Crystal  Symmetry  Method  Reflectance (450 nm) [%]  Reflectance (550 nm) [%]  Reflectance (633 nm) [%]  Reflectance (650 nm) [%]
Al₂RuSc₃  P4/mmm  r2SCAN meta-GGA  52  55  57  57
In₂PdCa₈  C2/m  r2SCAN meta-GGA  51  55  59  60
V₂Ta₃B₆  Cmmm  r2SCAN meta-GGA  47  50  55  55
GaCuTa₄C₂  P6̄m2  r2SCAN meta-GGA  43  47  55  55
Ga₂ZnPt₄Sc  P4/mmm  r2SCAN meta-GGA  48  51  53  55
MnVTa₂  P4/mmm  r2SCAN meta-GGA  53  52  52  52
SnCaSr₂O  P4/mmm  r2SCAN+rVV10  35  34  34  34
Cu₃BaAs₂  C2/m  r2SCAN meta-GGA  40  39  36  35
Y6SnAs2S3  C2/m  r2SCAN meta-GGA  30  28  30  30
Au₆ScY₅  Immm  r2SCAN meta-GGA  29  40  49  51
PtTaS₅  Cmcm  r2SCAN+rVV10  38  38  34  34
Ga₄Ru₅Zr  P4/mmm  r2SCAN meta-GGA  45  45  42  40